DFT results

Formula	Space group	Case	Theory	Remark	Strain along the (001) plane normal [%]
MoSi2-type Hf2Cu	I4/mmm	+0.8% biaxial strain in the (001) plane	r²SCAN	-	-0.860
Li2Ag3	I4/mmm	+0.8% biaxial strain in the (001) plane	GGA-PBEsol	-	-0.830
SrCu2O3 (strontium copper oxide)	No. 65	ε_biax = -3% in the (001) plane	GGA-PBE	doubtful	2.400
LaYPt4Ga4 intermetallic	No. 99	ε_biax = +1% in the (001) plane	GGA-PBEsol	-	-1.390